SCAN gives a (100)-oriented surface of ordered Hf0.5Ti0.5B2 (No. 119) (slab thickness = 8.0 Å) (remark: doubtful: it includes the strain energy of another functional's geometry) a γ_surf of 3.81 J/m^2.
N12-SX predicts that the (010) surface of InAlTe3 (Cc) (6.4 Å film) (remark: doubtful: it includes the strain energy of another functional's geometry) has a γ_surf of 0.30 J/m^2.